First-principles data

PBEsol on r2SCAN geometries predicts that Re on W's site in amorphous W36Si14N50 (mean over sites) (remark: not checked against measurements; a learned potential made the glass; sites were chosen for an easy hop of the host's atom) has a binding energy of the solute–V_W pair at neighbouring sites (positive = bound) of -0.45 eV.

HSE06 gives Be_In-V_P in zincblende indium phosphide (in its lowest form at each charge) a change in defect formation energy at -1.5% volumetric strain under hydrostatic deformation, charge state 0 of -198 meV, a change in defect formation energy at +1.5% volumetric strain under hydrostatic deformation, charge state 0 of 173 meV, a formation energy shift for q = 0 under -2% in-plane biaxial strain on (001), energetically preferred orientation of -355 meV, a formation energy shift for q = 0 under +2% in-plane biaxial strain on (001), energetically preferred orientation of 152 meV, a ΔE_form (-1% strain, uniaxial stress ∥ [110], q = 0, most stable orientation) of -142 meV and a ΔE_form (+1% strain, uniaxial stress ∥ [110], q = 0, most stable orientation) of 12 meV.

TASK gives a near-interface O vacancy in a-SiO2/β-Ga2O3(-201) (1.2 Å into the β-Ga2O3 from interface 2, at a site bonded to 3 Ga + 1 Si) (remark: one site in one model; a metastable level in HSE06; not converged with the cell's size; the same calculation in HSE06 missed its lab check) a (+2/+1) trap energy level above the β-Ga2O3 valence band (ET − EV) of 3.26 eV.

HSE06 gives Ta on Al's site in alpha-Al2O3 in R-3c (net spin 2 μB at charge 0 and 3 μB at charge -1) (remark: such values missed their lab check) a relaxation energy in charge state 0, from the equilibrium geometry of charge state -1 of 1.10 eV, a Huang-Rhys parameter for charge state 0, from the relaxed geometry of charge state -1 of 13, an effective phonon energy ħΩ in charge state 0, along the 0/-1 configuration coordinate of 73 meV, a relaxation energy in charge state -1, from the equilibrium geometry of charge state 0 of 1.10 eV, a Huang-Rhys parameter for charge state -1, from the relaxed geometry of charge state 0 of 14 and an effective phonon energy ħΩ in charge state -1, along the 0/-1 configuration coordinate of 72 meV.

r2SCAN gives Ge_Si-Cu_i in alpha-quartz silica (charge +1, atom: Cu with 2 O at 1.92 Å, part of the defect) a net Bader charge on Cu in the ground state of 0.72 e.

r2SCAN on r2SCAN+rVV10 geometries predicts that an F atom (in C4F5; bonded to C; F-C 1.35 Å) of reacted hexafluorobutadiene (split into C4F5 (on Si) and F (on Si)) on Si(100)-(2×1) with two F atoms per dimer, one at each end (coverage 0.85 per nm²) (remark: other products may be lower) has a F Bader charge (ground state) of -0.65 e, a F Bader charge (core-hole state, incl. hole charge) of 0.06 e and a core-hole-induced increase in the adsorbate's Bader electron count (overestimates CT) of 0.13.

RPBE on rescaled r2SCAN geometries predicts that an isolated 0.69 nm thick (111) slab of Al (aluminum) in Fm-3m (3 atomic layers, with 7.3 N atoms/nm² adsorbed in an ordered layer on the top face, 300 K, current along [1-21]) (remark: not checked against measurements) has a ballistic conductance per unit width for a Fermi level shift of +0.2 eV of 7.26 G₀/nm.

PBEsol on rescaled r2SCAN geometries predicts that P trapped at a vacancy of Al in OsAl in Pm-3m (P next to 8 Os and 6 Al) (remark: not checked against measurements; the lone vacancy reconstructs, with one Os atom moved from its own site to a site of Al) has an interstitial P–vacancy binding energy without zero-point correction (positive = attractive) of 6.65 eV and a trapping energy of interstitial phosphorus at the vacancy (positive if trapping is favourable, including r2SCAN zero-point energy) of 6.70 eV.

LAK on r2SCAN geometries predicts that an In atom (bonded to 6 O; 2.70 Å from the defect) at an O vacancy holding one H (charge -1; as H on metal; the missing O was bonded to 1 In and 2 Ga; nearest metals Ga at 1.5 Å, In at 1.6 Å, Ga at 2.3 Å, Ga at 3.3 Å and In at 3.4 Å) in amorphous In-Ga-O with In:Ga = 1:2 (remark: such values missed their lab check, which had only other elements; a learned potential made the glass; metals trap two of the electrons, and in HSE06 such forms are almost never as stable as charge +1) has a ¹¹⁵In quadrupolar coupling constant C_Q of -200 MHz.

HSE06 predicts that Al_Zr-Y_Zr in HfZrO4 (HZO) in Pc (polar orthorhombic phase, Hf and Zr in alternate (001) planes, charge -1, spin 1/2, about C1 symmetry, nucleus: Zr with 7 O at 2.06 to 2.25 Å, 3.6 Å from the atom with the most spin) (remark: this charge is never the stable one; the isotropic part is numerically unsure by about 3 MHz; the isotropic part lacks core polarization) has a ⁹¹Zr hyperfine interaction tensor eigenvalue closest to zero of 4.03 MHz, a ⁹¹Zr hyperfine interaction tensor eigenvalue of second-largest magnitude of 4.77 MHz and a ⁹¹Zr principal hyperfine coupling constant of largest magnitude of 5.00 MHz.

r2SCAN ΔSCF on r2SCAN+rVV10 geometries gives a surface Zr atom (bonded to 6 O, and to N of the adsorbate; 1.0 Å below the adsorbate-free surface's top heavy atom; one of 3 alike) beside intact adsorbed ZrCp(NMe2)3 on clean (-111) face of ZrO2 in the monoclinic phase (coverage 0.75 per nm²) (remark: its lab check passed, but had no case like this; its calibration, in a metal, may not carry over; less sure for a transition metal in a compound) a Zr 3d5/2 BE (vs. E_vac of the adsorbate-free surface, one-point calibration to experiment) of 186.71 eV.

PBEsol on HSE06 geometries predicts that Sc_Ga-N_i in hexagonal gallium nitride (charge +2, spin 1/2, about Cs symmetry, nucleus: Ga with 4 N at 1.89 to 2.04 Å, 2.04 Å from the atom with the most spin, mean of 2 alike) has a ⁶⁹Ga quadrupole coupling constant of 62.9 MHz and a net unpaired spin inside the atomic Voronoi polyhedron of 0.036 electrons.

PBEsol predicts that the band of the rock of CH3 bonded to Si (the 3rd highest in wavenumber of 3 such; one mode per cell) at the reacting site before the step SiMe3* → SiMe2* + Me* (earlier: SiMe3(NMe2) dissociates at its bond to NMe2) on adsorbate-free Ir(111) (1.0 nm² cell) (remark: not checked against measurements) has an integrated IR absorption intensity per cell, polarised along the surface normal of 0.0 km/mol.

HSE06 predicts that a C_3≡Si• defect near the interface of SiO2 on the polar faces of 4H-SiC (0.8 Å into the 4H-SiC from interface 1, the Si face, (0001), of 4H-SiC against SiO2, total charge +1, reaction: Si-F → bare Si + F in a nearby bond) (remark: one path at one site in one model; the bonds that change differ from those named; an end point may not be fully relaxed; not checked against measurements) has an energy of the transition state relative to the neutral passivated site alone and a hole at the valence edge of 4H-SiC of 1.64 eV and an energy of the final state relative to the neutral passivated site alone and a hole at the valence edge of 4H-SiC of -0.31 eV.

harmonic transition-state theory on rev-vdW-DF2 gives the reaction SiHCl3* → SiHCl2* + Cl* on Si-terminated IrSi(011) (axes b < a < c) precovered with 2.5 CH2CHCH2 per nm² (1.57 nm² cell) (remark: this method missed its lab check on clean surfaces' barriers; the barrier may be too high, as the path starts above the reactants' lowest state; the layer rearranges into a higher form than its reference, and a lower one may exist; the saddle is mainly another motion than the bond's breaking; further bonds break past the saddle) a decadic logarithm of the forward rate coefficient in s⁻¹ at 200 °C of 4.9, a decadic logarithm of the forward rate coefficient in s⁻¹ at 300 °C of 6.1, a decadic logarithm of the forward rate coefficient in s⁻¹ at 400 °C of 7.0, a 300 °C reverse rate constant per site at unit coverages, log10(k/s⁻¹) of -1.1 and a log10(reaction probability per collision from the gas) at 300 °C, site blocking by the layer ignored of -6.8.

r2SCAN ΔSCF on r2SCAN+rVV10 geometries predicts that a Cl atom (in Cl2OV; bonded to V) of the adsorbed product of the step O-H* + VOCl3 → O-VOCl2* + HCl on hydroxylated m-HfO2(-111) with terminal and bridging OH coverages of 2.3 and 2.3 nm⁻² (coverage 0.76 per nm²) (remark: not checked against measurements; the product may have lower forms) has a chemical shift ΔEb of the chlorine 2p3/2 binding energy relative to chlorine bonded to vanadium in VOCl3 vapour of -2.74 eV, a Cl 2p3/2 BE shift, initial-state part (reference: Cl bonded to V in gas-phase VOCl3) of -1.47 eV and a final-state relaxation contribution to the Cl 2p3/2 chemical shift from chlorine bonded to vanadium in the free VOCl3 molecule of -1.27 eV.

harmonic transition-state theory on optB88-vdW//rev-vdW-DF2 predicts that the bond-breaking step H2O* → OH* + hydrogen adatom on rhodium (211) with a preadsorbed CH2CHCH2 density of 2.8 nm⁻² (1.07 nm² cell) (remark: the same calculation in rev-vdW-DF2 missed its lab check on clean surfaces' barriers) has a decadic logarithm of the forward rate coefficient in s⁻¹ at 200 °C of 6.3, a decadic logarithm of the forward rate coefficient in s⁻¹ at 300 °C of 7.4, a decadic logarithm of the forward rate coefficient in s⁻¹ at 400 °C of 8.1 and a 300 °C reverse rate constant per site at unit coverages, log10(k/s⁻¹) of 5.6.

PBEsol on HSE06 geometries predicts that S_Ge-V_Ge in diamond-cubic germanium in Fd-3m (at the measured lattice, charge +1, spin 1/2, about Cs symmetry, nucleus: S with 3 Ge at 2.41 Å, part of the defect, 3.95 Å from the atom with the most spin) (remark: probably depends on the cell's size; sensitive to the k-mesh) has a CQ(³³S) of 20.6 MHz and a net unpaired spin inside the atomic Voronoi polyhedron of 0.005 electrons.

LAK on r2SCAN geometries predicts that an In atom (with a share of the trapped electrons; neighbours O at 2.19, 2.20, 2.25, 2.33 and 2.50 Å; nearest metal In at 2.95 Å; 2.49 Å from the defect) at an O vacancy holding one H (charge -1; as H on metal; the missing O was bonded to 1 In, 1 Ga and 1 Zn; nearest metals In at 1.9 Å, Ga at 2.0 Å, Zn at 2.4 Å, In at 2.5 Å and Ga at 3.0 Å) in amorphous indium gallium zinc oxide with an atomic ratio of In:Ga:Zn = 3:2:1 (remark: such values missed their lab check, which had only other elements; a learned potential made the glass; it may ionize in a larger cell; metals trap two of the electrons, and in HSE06 such forms are almost never as stable as charge +1; includes a lasting rearrangement of the glass) has a ¹¹⁵In quadrupolar coupling constant C_Q of 170 MHz and a quadrupolar asymmetry of 0.68.

RPBE//r2SCAN+rVV10 gives the reaction Pt(MeCp)Me3 → Pt(MeCp)Me2* + Me* (dissociative adsorption) on pristine Cu(111) surface (0.88 nm² cell) (remark: not checked against measurements) a reactant adsorption energy (negative if bound) of 2.06 eV and a reaction energy at the most stable site found, from separated reactants to product of 1.19 eV.

ωB97M-V/SMD//B3LYP-D4 gives the fourth intermediate in the aqueous cleavage of the Si-N bond of Si(SiH3)2(NH2)-NHSiH3 (a cluster model of silicon-rich nitride) by water (helped by H3PO4) (3 further explicit waters, etchant at 1 mol/L, associative path; at this point: adduct) a Wiberg bond index of the Si–N bond to the leaving group of 0.44, an IAO partial charge of the central Si of 1.06 e and a leaving-nitrogen IAO charge of -0.93 e.

r2SCAN+rVV10 predicts that the etch step PF3(g) → F (on 3 Sr and 1 Ti) + PF2 (on 1 O and 2 Sr), with the surface's Ti-O, Sr-O and Sr-O parted (PF3 breaking its P-F bond) on bare tetragonal SrTiO3(001), SrO-ended (1.21 nm² cell) (remark: the path starts from an adduct; the saddle covers only a later part of the step; the saddle may be that of another motion) has a zero-point vibrational energy correction to the reaction barrier from the path's starting geometry of 0.00 eV.

HSE06 at r2SCAN's lattice predicts that Y_Al-H_i in wurtzite aluminum nitride (charge -1, Cs symmetry, local vibrational mode: the 3rd highest of 3) has a harmonic wavenumber ν̃ of 1283 1/cm.

r2SCAN predicts that an In atom (bonded to 6 O; 3.57 Å from the defect) at an O vacancy holding two H (charge 0; as two H on metals; the missing O was bonded to 3 In and 1 Ga; nearest metals In at 2.1 Å, Ga at 2.2 Å, In at 2.3 Å, In at 2.4 Å and In at 3.3 Å) in amorphous In-Ga oxide (In:Ga = 3:1) (remark: such values missed their lab check, which had only other elements; a learned potential made the glass) has a ¹¹⁵In quadrupolar coupling constant C_Q of 141 MHz and a quadrupolar asymmetry of 0.52.